Calculated properties

Formula, Method, Remark, Result
cubic nickel disilicide (110) on top of titanium dioxide (100) (P4_2/mnm), r2SCAN+rVV10, this method failed a lab check: work of separation, work of separation W_sep 0.830 J m-2
tetragonal Ba2HfS4 (110) on top of tetragonal copper indium sulfide (101), r2SCAN+rVV10, -, work of separation W_sep 0.770 J m-2; shortest interatomic distance across the interface 2.48 Å; potential step due to the interface dipole -0.368 eV